Calculated properties

Task: estimate the r2SCAN+rVV10 result for the reaction O-H* + Ge(OMe)4 → O-Ge(OMe)3* + MeOH (first ligand exchange) on α-cristobalite SiO2(101) at a hydroxyl coverage of 4.9 nm⁻² (one OH per silanol Si) (simulation cell of area 1.63 nm²) (remark: this method missed its lab check on barriers).
Answer: ΔE‡ relative to the adsorbed reactants 0.79 eV, relative energy of the TS (separated reactants = 0) -0.38 eV and reverse barrier height measured from the adsorbed product state 0.98 eV

Task: estimate the RPBE//r2SCAN+rVV10 result for the etch step (*Ge)2(*GeH)Ge• + NF3(g) → (*Ge)2(*GeH)GeF + NF2(g) (the dangling bond taking F from NF3) on hydrogen-passivated Ge(100)-2×1 surface with one hydrogen atom on each dimer atom (in-plane cell area of 1.28 nm²) (remark: r2SCAN+rVV10 missed its lab check on barriers; semilocal DFT tends to lower or remove radicals' barriers).
Answer: reaction barrier measured from the adsorbed initial state 0.05 eV, relative TS energy (separated reactants = 0) 0.15 eV, activation energy of the reverse reaction starting from the adsorbed products 2.11 eV and effective barrier (largest energy rise from an earlier to a later state along the pathway, including desorption) 0.15 eV